PBEsol predicts that Ag2AuVSe4 (P-42m) (remark: doubtful: the cell and its end members may not have kept one structure) has an energy of mixing from Au3VSe4 and Ag3VSe4 in the P-43m structure of -0.251 meV/atom.